Calculated properties

CdSnS [#11] by DFT (r2SCAN) -> theoretical band gap Eg 0.00 eV
Na2TlAsO4 [I-42m] by BLYP -> effective mass of electrons 0.70 m₀
CrAl3 [#139] by PBEsol+DMFT -> largest local d moment surviving at long times in the paramagnet 1.687 μ_B, instantaneous d-shell moment (maximum over sites) 2.501 μ_B
TaOI3 [#12] by r2SCAN+rVV10 -> theoretical smallest valence-to-conduction band gap at the same k-point 1.258 eV
TiMnIrNi [#131], on the lattice of TiMnIrRu by r2SCAN+rVV10 -> magnetic moment per atom 1.04 μ_B/atom
Ta2Ti3 [#12] by DFT (r2SCAN) -> ⟨dNN⟩ (Ti site, 12-fold coordination) 2.983 Å
B19 TiPt [Pmma], +1.5% uniaxial strain along [010] by DFT-PBEsol -> average DOS within approximately ±0.2 eV of the Fermi level 1.077 states/eV per atom, average electron speed at the Fermi level 3.066 10⁵ m/s, E(ε) − E(0) 3.395 meV/atom, σ_uniaxial (tensile > 0) 4.759 GPa
Zr2OsCo [#166], +3% biaxial strain in the (110) plane by HISS (remark: not the ground state) -> magnetic moment per atom 0.00 μ_B/atom
Mn2O3 [#148] by DFT (LDA) -> theoretical band gap Eg 0.00 eV; vs experiment: Mn2O3 (ζ, perovskite, P-1): band gap 0.45 eV (direct)
NaLi2Ba3SbBi2 [#44] by hybrid DFT (HSE06) (remark: doubtful: it includes the strain energy of another functional's geometry) -> energy relative to the Amm2 ordering -0.156 meV/atom
BaCu4P2 [#166], -1% biaxial strain in the (0001) plane by PET-OMat-S (machine-learned potential) -> mean atomic volume 16.6 Å³/atom
CuGa2Te4 [#111] by PET-MAD-S 1.6 (machine-learned potential) -> lowest optical phonon frequency at Γ (imaginary shown as negative) 62.45 cm⁻¹
CSe2 [P42/mnm] by rVV10 (remark: without LO-TO splitting) -> maximum zone-center phonon frequency (no LO-TO splitting) 1237 cm⁻¹
CdGa4Sb4S [R3m], +0.8% uniaxial strain along [11-20] by hybrid DFT (HSE06) -> unit-cell parameter a 4.314 Å, unit cell dimension c 52.56 Å, density 5.325 g/cm³, average nearest-neighbor distance 2.580 Å, shortest Ga–neighbor distance in the first coordination shell 2.319 Å, longest Ga bond length in the first coordination shell 2.666 Å
Rb2SrSn2S4 [C2/m], +2% biaxial strain in the (001) plane by evGW@r2SCAN -> theoretical band gap Eg 2.08 eV
PuAsTe [P4/nmm] by DFT (LDA) -> mean atomic volume 23.3 Å³/atom